First-principles data

hybrid DFT (HSE06) run on BaBePH (11-20) surface (P3m1), 9.9-Å-thick slab finished: calculated VBM–CBM gap = 2.05 eV
hybrid DFT (HSE06) run on Ti8ZnSb2 (0 0 1) surface (C2/m), 6.4-Å-thick slab finished: calculated VBM–CBM gap = 0.00 eV
DFT (PBEsol) run on MgZn3SeTe3 (Cm), (010) surface, 6.4 Å film finished: calculated VBM–CBM gap = 2.09 eV
r2SCAN+D3(BJ)-ATM run on MgHg2SSe2 (0 1 0) surface (Cmc21), 3.6-Å-thick slab finished: calculated VBM–CBM gap = 1.85 eV
HSEsol run on Mg5STe4 (I-4m2), (100) surface, 4.5 Å film (remark: doubtful: the cells may differ in a second way, such as a distortion that only some of them made, so their differences needn't come from the stated change) finished: calculated VBM–CBM gap = 3.10 eV
HSE12 run on La2Ni2Ga (C2/c), (010) surface, 11.0 Å film finished: calculated VBM–CBM gap = 0.00 eV
HISS run on ThSb, (110)-oriented film, thickness of about 11 Å, with substitution of the outermost Th by La finished: calculated VBM–CBM gap = 0.00 eV
hybrid DFT (HSE06) run on UBiTe (P4/nmm) finished: calculated VBM–CBM gap = 0.00 eV
HSEsol run on Pd5Te (C2/m), (010) surface, 11.9 Å film finished: calculated VBM–CBM gap = 0.00 eV [experiment: bulk Pd5Te (phase not stated): band gap = 0 eV (a metal, no gap)]
hybrid DFT (HSE06) run on HfPd4In3 (1 0 0) surface (I4/mmm), 11.6-Å-thick slab finished: calculated VBM–CBM gap = 0.00 eV
hybrid DFT (HSE06) run on YSc2Hf3N6 (C2/m), (010) surface, 4.8 Å film finished: calculated VBM–CBM gap = 0.00 eV
LDA (VWN) run on HfTiAs (I4/mmm) finished: calculated VBM–CBM gap = 0.00 eV
DFT (LDA) run on CdInSbSe (R3m) finished: calculated VBM–CBM gap = 0.00 eV
DFT (r2SCAN) run on Ta2WC3 (0 0 1) surface (I4/mmm), 6.6-Å-thick slab finished: calculated VBM–CBM gap = 0.00 eV
hybrid DFT (HSE06) run on Sc2ZrN3 (0 0 1) surface (Immm), 4.8-Å-thick slab finished: calculated VBM–CBM gap = 0.00 eV
HISS run on Y3Rh2NiIn3 (10-10) surface (P-62m), 6.4-Å-thick slab finished: calculated VBM–CBM gap = 0.00 eV